At the r2SCAN+rVV10 level, one triplet O2 molecule in Na2Si2O5 in the amorphous state (at one cell's bottleneck, in a ring of 2 Na, 5 Si and 7 O atoms, centred 2.02 Å from the nearest atom of the undisturbed glass, closest contact O to O 2.37 Å, at the transition state) (remark: a learned potential made the glass; bonds of the glass change; the search can miss sites where the gas takes an electron or reacts; a lower path may be missing) shows a highest harmonic vibrational wavenumber of the guest in the rigid glass of 1500 1/cm, a harmonic vibrational frequency of the guest's 2nd highest mode with the glass atoms frozen of 340 1/cm, a 3rd largest harmonic wavenumber of the guest species with the host immobilized of 310 1/cm, a 4th highest guest harmonic frequency in the frozen-host approximation of 220 1/cm and a 5th highest guest harmonic frequency in the frozen-host approximation of 200 1/cm.

According to r2SCAN+rVV10, one H2O molecule in Y2Si2O7 in the amorphous state (at one cell's lowest site, centred 2.49 Å from the nearest atom of the undisturbed glass, closest contact H to O 1.58 Å, at rest) (remark: a learned potential made the glass; for the intact gas, which may also react with the glass) has a highest harmonic vibrational wavenumber of the guest in the rigid glass of 3440 1/cm, a harmonic vibrational frequency of the guest's 2nd highest mode with the glass atoms frozen of 3010 1/cm, a 3rd largest harmonic wavenumber of the guest species with the host immobilized of 1550 1/cm, a 4th highest guest harmonic frequency in the frozen-host approximation of 1010 1/cm, a 5th highest guest harmonic frequency in the frozen-host approximation of 780 1/cm and a 6th highest guest harmonic frequency in the frozen-host approximation of 670 1/cm.